First-principles data

Calculations on NiPdIr4Si4 in No. 12 with BEEF-vdW yield a density of states within about 0.4 eV of the Fermi level of 0.463 states/eV per atom and an energy of mixing from NiIr2Si2 and PdIr2Si2 in the P-3m1 structure of 7.316 meV/atom.

With r²SCAN+rVV10, we obtain for Cs2LiMnO4 in No. 36 a calculated widest gap near the Fermi level of 1.978 eV and a calculated gap between filled and empty levels of 1.978 eV.

With r²SCAN+D3(BJ)-ATM+SOC, we obtain for MgLaPdSi2 (100) in No. 119 (6.3 Å slab) (remark: doubtful: it includes the strain energy of another functional's geometry) a surface energy of 1.66 J/m².

With LAK, we obtain for Ti3Ta4NbC4 in P3m1 (remark: doubtful: it includes the strain energy of another functional's geometry) an energy of formation of -0.68 eV per atom.

Calculations on a manganese substitutional on antimony (MnSb) in Sc4SbS3 in No. 194 (1 out of 6) with r²SCAN+rVV10 yield a density of states within about 0.4 eV of the Fermi level of 0.488 states/eV per atom, a spin polarisation near the Fermi level of -1.52 %, a net spin moment of the cell of 4.334 μB and a largest spin moment on one atom of 4.488 μB.

With PBEsol, we obtain for Pd3Bi (100) in No. 51 (21.1 Å slab) a work function of 4.65 eV.

Calculations on MgCd2S3 (10-10) in No. 164 (13.1 Å slab) with HSE06 yield an ionization potential of 6.81 eV.

Calculations on the neutral antimony vacancy (VSb) in Ba3InSb2O9 in No. 164 (45-atom simulation cell) with PBEsol yield a density of states within about 0.4 eV of the Fermi level of 0.557 states/eV per atom.

With PET-MAD-S 1.6 (machine-learned potential), we obtain for Ag3Cu2 in No. 99 a lowest optical phonon at the zone centre (negative if imaginary) of 41.43 cm⁻¹.

Calculations on a ruthenium substitutional on niobium (RuNb) in Nb2O5 in No. 2 (1 out of 8) with SOGGA11 yield a net spin moment of the cell of 2.998 μB and a largest spin moment on one atom of 1.702 μB.

With HSE06, we obtain for neutral antisite zinc on the titanium sublattice (ZnTi) (site 2 of 2) in MnZnTi2O6 in No. 146 (40-site supercell, all Δμ = 0 relative to the elemental phases) (remark: doubtful: it includes the strain energy of another functional's geometry) a defect formation energy of 6.28 eV.

With HSE06, we obtain for WPt5Cu4 (110) in No. 123 (5.9 Å slab) (remark: doubtful: it includes the strain energy of another functional's geometry) a surface energy of 2.11 J/m².

Calculations on the (100) surface of ScZr2Ni2 in P4/mbm (10.9 Å film) with HSE06 yield a calculated band gap of 0.00 eV.

Calculations on the neutral oxygen vacancy (VO) (site 2 of 2) in SrYCr2O8 in No. 119 (36-atom simulation cell) with HSE12s yield a net spin moment of the cell of 5 μB and a largest spin moment on one atom of 1.589 μB.

With HSE06, we obtain for LuAlO3 in Imma a calculated widest gap near the Fermi level of 6.299 eV and a calculated gap between filled and empty levels of 6.299 eV.

Calculations on Mg substituting for Si in ZrSiO4 in I41/amd (1 in 6) with r2SCAN yield a substitution energy of 7.71 eV.

Calculations on Fe2SSe in P4mm with PBEsol+DMFT yield a largest lasting moment of a d shell in the paramagnet of 0.465 μB and a largest instantaneous moment of a d shell of 1.923 μB.

Calculations on a neutral bismuth-on-aluminum antisite defect (site 2 of 2) in rhombohedral LaBiAl2O6 in R3 (supercell of 40 atoms) with TASK yield a calculated widest gap near the Fermi level of 2.642 eV and a calculated gap between filled and empty levels of 2.642 eV.

With r2SCAN, we obtain for Mn3Ge (10-11) in No. 194 (12.0 Å slab) (remark: doubtful) a surface energy of 1.43 J/m².

Calculations on a (11-20) film of IrCo2Ni (about 8 Å thick, with Ru for the outermost Co) with HSE06 yield a density of states within about 0.2 eV of the Fermi level of 0.222 states/eV per atom, a spin polarisation near the Fermi level of 6.09 % and a largest spin moment on one atom of 2.247 μB.

With PBEsol, we obtain for Ta4Pt5 in No. 139 a volume of 16.0 Å³ per atom.

Calculations on a lithium substitutional on copper (LiCu) (next to 2 Ag and 10 Cu) in NiAg2Cu5 in No. 47 (1 out of 20) with HSE06 yield a density of states within about 0.4 eV of the Fermi level of 0.263 states/eV per atom.

With r²SCAN+D3(BJ)-ATM, we obtain for BiNbO4 (010) in No. 15 (5.6 Å slab) a surface energy of 0.98 J/m².

With PBEsol, we obtain for a bismuth substitutional on selenium (BiSe) (site 1 of 2) in a sheet of Sb2Se3 (1 out of 18) a lattice constant a of 4.099 Å, a lattice constant b of 12.90 Å, a height between the outermost atoms of 3.363 Å, a mean distance from the doped site to its 2 nearest neighbours of 2.932 Å and a change in area per atom of -0.652 %.